Computed values

Formula & Space group & System & Method & Remark & Result \\
\hline
α-GaN & - & boron substituting for gallium complexed with a gallium-site vacancy, charge -3, atom: B with 4 N at 1.50 to 1.72 Å, part of the defect & r2SCAN ΔSCF & such values missed their lab check, which had only other elements & ΔEB(B 1s) relative to B_Ga (q = 0) -1.48 eV; initial-state term of ΔEB(B 1s) (reference: B on the Ga site, defect charge 0) -1.52 eV; final-state contribution to the B 1s core-level shift relative to B on the Ga site in charge state 0 0.04 eV \\
c-BN & - & silicon substituting for boron complexed with a nitrogen-site vacancy, charge +2, atom: B with 3 N at 1.49 to 1.50 Å, 1.8 Å from the defect & HSE06 ΔSCF on r2SCAN geometries & such values missed their lab check, which had only other elements & binding-energy shift of the B 1s photoemission peak from its position in the defect-free material 1.56 eV \\
adsorbate-free Ir(111) & - & B atom (bonded to 3 H, and to 3 Ir of the surface) of intact adsorbed BH3, coverage 0.98 per nm² & r2SCAN ΔSCF on r2SCAN+rVV10 geometries & not checked against measurements; at best metastable, as a reacted form is lower & work-function-corrected B 1s binding energy shift vs. B with 3 bonded H neighbours in BH3 vapour (Φ of the adsorbate-free surface added) -3.19 eV; initial-state component of the B 1s XPS chemical shift with respect to B coordinated by 3 H in gaseous BH3, after addition of the adsorbate-free substrate's work function 2.10 eV; relaxation contribution to the B 1s chemical shift relative to B bonded to 3 H in the free BH3 molecule, after addition of the adsorbate-free substrate's work function -5.29 eV \\
α-cristobalite SiO2(101) with 4.9 single silanols per nm² & - & B atom (bonded to 3 Cl, and to O of the surface) of intact adsorbed BCl3, coverage 0.61 per nm² & PBEsol ΔSCF on r2SCAN+rVV10 geometries & not checked against measurements & B 1s core-level shift with respect to B bound to 3 Cl atoms in gaseous BCl3 -1.05 eV \\
adsorbate-free W(110) & - & B atom (bonded to 4 H and B) of intact adsorbed B2H6, coverage 0.88 per nm² & r2SCAN ΔSCF on r2SCAN+rVV10 geometries & not checked against measurements; partly dissociated, with a bond stretched by over 18%; at best metastable, as a reacted form is lower & B 1s core-level shift relative to B bonded to 4 H and one B in gas-phase B2H6 after adding the work function of the adsorbate-free surface -3.15 eV; B 1s XPS shift, initial-state part (ref. B bonded to 4 H and 1 B in B2H6 gas, Φ of adsorbate-free surface added) -0.13 eV; final-state part of ΔBE(B 1s) vs. B bonded to 4 H and B in B2H6(g) (work function Φ of the adsorbate-free surface added) -3.02 eV \\
bare α-Al2O3(0001) & - & B atom (bonded to 3 F, and to O of the surface) of intact adsorbed BF3, coverage 0.73 per nm² & HSE06 ΔSCF on r2SCAN+rVV10 geometries & not checked against measurements; partly dissociated, with a bond stretched by over 18% & B 1s core-level shift with respect to B bound to 3 F atoms in gaseous BF3 -3.27 eV \\
beta-Si3N4 & - & boron substituting for silicon complexed with oxygen in an interstitial position, charge -1, atom: B with 4 N at 1.57 to 1.65 Å, part of the defect & PBEsol ΔSCF on r2SCAN geometries & such values missed their lab check, which had only other elements & ΔEB(B 1s) relative to B_Si (q = -1) 0.01 eV \\
4H-SiC & P63mc & B on C's site next to O on C's site, 4H polytype, charge +1, on the C site with 4 Si at 1.89 Å and the C site with 4 Si at 1.88 to 1.90 Å, atom: B with 4 Si at 1.85 to 1.95 Å, part of the defect & r2SCAN ΔSCF & such values missed their lab check, which had only other elements & ΔEB(B 1s) relative to B_Si (q = -1) -2.82 eV; initial-state term of ΔEB(B 1s) (reference: B on the Si site, defect charge -1) -2.59 eV; final-state contribution to the B 1s core-level shift relative to B on the Si site in charge state -1 -0.23 eV \\